At the r2SCAN level, the (101) surface of LaFe2Si2 (space group I4/mmm) (ending in half a plane of La over Fe) shows an electron work function of 2.94 eV.
At the HSE06 level, Al on Ge's site in α-Ga4GeO8 (space group C2/m) (remark: further charges may be stable) shows an emission linewidth at room temperature for electron capture by the 0 charge state of 0.73 eV.